Task: estimate the GW (G0W0@r2SCAN) result for K15Zr8ClO24 (#1) (start: r²SCAN).
Answer: theoretical E_gap 5.28 eV

Q: What does r²SCAN give for Y3B (P-31m)?
A: The ΔEf is -0.20 eV/atom.

Q: What does r2SCANh give for CoAlO3 (#148)?
A: The ΔEf is -2.33 eV/atom.

Task: estimate the r²SCAN result for Mn2Co3Al (#194).
Answer: E(lowest collinear) − E(spin spiral) 0.0 meV per magnetic atom, spin-spiral twist rate q 0 ° per nm, departure from collinearity between the closest mutually rotated neighbouring moments in the spiral 0.00 deg and fraction of the spin-twist energy cost canceled by competing exchange interactions 5 %

Task: estimate the r2SCAN+rVV10 result for Mg3TiSe5 (#115).
Answer: net spin moment 0.00 Bohr magnetons per atom

Q: What does r²SCAN give for a (010) slab of RhPdSn (#62)?
A: The work function φ is 4.68 eV.

Task: estimate the r²SCAN result for Y3Fe4Ni2Ge6 (#139) (remark: the magnetic order is undecided).
Answer: net spin moment 0.73 Bohr magnetons per atom

Q: What does r2SCAN+U give for FeIn2AlO6 (#73)?
A: The mass density is 6.00 g/cc and the signed distance to the hull of all other phases (positive above) is 85 meV per atom.

Q: What does r2SCAN+rVV10 give for Ba2WS5 (#14)?
A: The average volume per atom is 29.0 Å³ per atom.

Task: estimate the r²SCAN result for PdHf2O5 (#127).
Answer: average volume per atom 13.2 Å³ per atom

Task: estimate the HSE06 fit to orders result for Th2W2O7 (#227) (transition: Néel).
Answer: Curie-Weiss temperature from HSE06 energy mapping -549 K

Q: What does r2SCAN+rVV10 give for Ca3GeS (#63)?
A: The average volume per atom is 27.1 Å³ per atom.

Q: What does r2SCAN+rVV10 give for Mg3AgSb3 (#8)?
A: The average volume per atom is 25.1 Å³ per atom.

Task: estimate the r2SCAN+U+rVV10 result for Cu9Si12CO32F6 (P-1).
Answer: ΔEf -2.37 eV/atom

Task: estimate the r²SCAN result for CaMn2GeN4 (#63).
Answer: largest local moment 3.26 μ_B, Js 0.00 T and lowest energy among non-FM spin configurations, referenced to FM -150 meV per magnetic atom

Q: What does r2SCAN+rVV10 give for CuSn2Bi3 (#147)?
A: The Js is 0.01 T, the absolute spin polarisation at the Fermi level is 3 % and the lowest energy among non-FM spin configurations, referenced to FM is 10 meV per magnetic atom.

Q: What does r2SCAN+rVV10 give for TiV2S7 (#11)?
A: The average volume per atom is 18.4 Å³ per atom.

Q: What does r2SCAN+rVV10 give for Fe4CoNiPd2Al8 (I4/mmm)?
A: The mass density is 6.38 g/cc, the signed distance to the hull of all other phases (positive above) is 28 meV per atom, the E_coh is 4.75 eV/atom and the DOS at EF is 0.27 per eV per atom.

Task: estimate the r²SCAN result for AsF5 (#194).
Answer: ΔEf -2.22 eV/atom

Task: estimate the r2SCAN+U result for LiMn2O4 (#198) (remark: the magnetic order is undecided).
Answer: net spin moment 0.29 Bohr magnetons per atom

Q: What does r2SCAN+rVV10 give for the (201) surface of BiSbCl8 (Pnma)?
A: The E_surf is 0.11 J m-2.

Task: estimate the r2SCAN+U result for NaFe2CrOF8 (#62).
Answer: bulk modulus K 48 GPa

Task: estimate the r²SCAN result for Mn2CoSi3 (#143).
Answer: ΔEf -0.35 eV/atom

Task: estimate the r2SCAN+U result for a (10-1) slab of NaFeAl4O8 (#10).
Answer: E_surf 1.10 J m-2

Task: estimate the PBEsol+DMFT at 600 K with a fixed double counting, paramagnetic result for CoPd5Pb4Se4 (#10) (double counting: fixed, bands: pbesol, kelvin: 600).
Answer: DMFT spectral gap in the paramagnetic state 0.0 eV, largest long-time local moment (z component, paramagnetic DMFT) 1.55 μ_B and largest instantaneous local magnetic moment along one axis from DMFT 1.82 μ_B

Task: estimate the r²SCAN result for AgNbO3 (#227).
Answer: mass density 5.85 g/cc and E_coh 5.57 eV/atom
As measured, AgNbO3 (perovskite type) has a density of 6.782 g/cm³ (X-ray cell volume).

Task: estimate the isotropic Eliashberg theory in PBEsol result for L12 Ni3Ge (Pm-3m).
Answer: superconducting Tc within the isotropic approximation to Eliashberg theory 0.0 K

Q: What does r²SCAN give for Mg5B4 (#187)?
A: The mass density is 2.22 g/cc, the signed distance to the hull of all other phases (positive above) is 6 meV per atom, the E_coh is 3.82 eV/atom and the DOS at EF is 0.26 per eV per atom.

Task: estimate the r2SCAN+U result for LaMnF6 (#63).
Answer: net spin moment 0.00 Bohr magnetons per atom

Q: What does r²SCAN give for Bi2O3(SeO4) (P21)?
A: The bulk modulus K is 49 GPa.

Q: What does r²SCAN give for Hf2VAu (Imm2) (remark: the magnetic order is undecided)?
A: The largest local moment is 1.55 μ_B, the Js is 0.08 T and the absolute spin polarisation at the Fermi level is 3 %.

Q: What does r²SCAN give for Co3Ni2Cu8 (#166)?
A: The average volume per atom is 11.1 Å³ per atom.